First-principles data

Formula; Symmetry; System; Theory; Remark; Binding energy Eb of the defect pair (negative for attraction) [eV]
W9Ge6Si10Sb2; Cm; close pair; rev-vdW-DF2; doubtful: it includes the strain energy of another functional's geometry; -0.235
Ca8SCl15; Cm; close pair; PBE+D3(BJ); doubtful: the reference from which the result counts may be unsound; -2.767
AlSi5Ge6; Cm; middle pair; GFN1-xTB (tight binding); -; 0.198
Si8C7N; P-4m2; far pair; PBEsol+D3; doubtful: it includes the strain energy of another functional's geometry; 0.305
Hg10Ag2Cd3Te15; P1; close pair; DFT (PBEsol); doubtful: the reference from which the result counts may be unsound; 0.058
Ta2Pt2S5ClSe2; Cm; close pair; optB88-vdW; doubtful: the reference from which the result counts may be unsound; -1.059
Al5GeH18; Cm; middle pair; revPBE; doubtful: it includes the strain energy of another functional's geometry; -0.404
Cd9TeSe8; R3m; far pair; SevenNet-l3i5 (machine-learned potential); -; -0.016
FeGa7Se8; Cm; far pair; MACE-MPA-0+D3(BJ) (machine-learned potential); -; -0.119
Bi7Sb; R-3m; far pair; DFT (PBEsol); doubtful: the cell, or its vacuum, may be too small for this result; -0.005
Mg9Te8S; Cm; close pair; PET-MAD-S 1.6 (machine-learned potential); -; -0.011
Fe7Zn; R-3m; close pair; PET-OMat-S (machine-learned potential); -; -0.185
Si7P; R-3m; far pair; GFN1-xTB (tight binding); -; 0.106
Sn3In3Au3Pd5Cd; P3; middle pair; MACE-MPA-0 (machine-learned potential); doubtful: the cell, or its vacuum, may be too small for this result; -0.053
Nb2Zr4CN5; P3m1; far pair; rSCAN; doubtful: it includes the strain energy of another functional's geometry; -0.602
Si9C8N; Cm; middle pair; optB88-vdW; doubtful: it includes the strain energy of another functional's geometry; 0.041